Si(110) surface capped with one H per outermost atom and then modified by adding HF at an areal density of 1.6 nm⁻², recoil ejection of F from the surface, kick along the outward normal to the F atom, which has 1 F-Si bond to the surface and is outermost, 1.25 nm² cell at 0 K | r²SCAN molecular dynamics (remark: this method missed its lab check on differences between elements' cohesive energies; may be off, as the trajectory didn't conserve energy well) | threshold recoil energy (at which the F leaves as F2(SiH)) 5.13 eV
rearranged form of bare monoclinic HfO2(001), then modified (added HCl: 0.9 per nm²), recoil ejection of HfCl from the surface, kick along the outward normal to the group HfCl as a whole with ligands that it shared with its neighbours, which has 5 Hf-O and 1 Cl-Hf bonds to the surface and whose Hf lies 1.97 Å below the highest atom, 1.06 nm² cell at 0 K | r²SCAN molecular dynamics (remark: not checked against measurements; it probably comes clear as an ion, and the cost of making it neutral is counted; may be off, as the trajectory didn't conserve energy well; it passes close to another atom; a weaker kick sends it skimming sideways, and might free it in the end; the threshold for a recoil of one of its atoms alone could be quite different) | threshold recoil energy (at which the Hf leaves as HfClO2) 18.7 eV
initially clean Al(110) with 2.2 Cl atoms added per nm², recoil ejection of Cl from the surface, kick along the outward normal to the Cl atom, which has 1 Cl-Al bond to the surface and is outermost, 0.90 nm² cell at 0 K | r²SCAN molecular dynamics (remark: this method missed its lab check on differences between elements' cohesive energies) | threshold recoil energy 5.01 eV | ratio of the threshold recoil energy to the frozen-atom removal energy 1.32
chlorine-modified monolayer MoS2 with 2.9 Cl per nm², recoil ejection of MoCl3 from the surface, kick along the outward normal to the group MoCl3 as a whole, which has 2 Mo-S bonds to the surface and whose Mo lies 2.06 Å below the highest atom, 1.40 nm² cell at 0 K | r²SCAN molecular dynamics (remark: not checked against measurements; the threshold for a recoil of one of its atoms alone could be quite different) | threshold recoil energy (at which the Mo leaves as MoCl3S) 1.51 eV